First-principles data

Calculations on the band of the rock of CH2 bonded to C and N (mixed with the rock of CH3 bonded to C; 4 modes per cell) at the reacting site after the step Hf(NEtMe)4 → Hf(NEtMe)3* + NEtMe* on p(2×2) buckled-dimer reconstruction of clean Si(100) (cell covering 1.2 square nanometres) with PBEsol (remark: not checked against measurements; the product may have lower forms) yield an infrared intensity per cell for polarization perpendicular to the surface of 2.4 km/mol.